Computed values

cubic HfO2(111)/Cu3AsS4(010) heterojunction by r²SCAN+rVV10 with HSE06 band edges => valence offset (film less substrate) -2.57 eV, conduction offset (film less substrate) 1.89 eV
ZnSnP2(110)/ZnSiAs2(110) heterojunction by r²SCAN+rVV10 with dielectric-dependent hybrid r²SCAN band edges (remark: not checked against measurements) => valence offset (film less substrate) -0.18 eV, conduction offset (film less substrate) -0.17 eV